Simulation summary

formula; symmetry; method; elastic modulus c44 [GPa]; elastic modulus c55 [GPa]; elastic modulus c66 [GPa]
Au4Si2Y; Cmmm, No. 65; r2SCAN; 45.4; 16.6; 40.5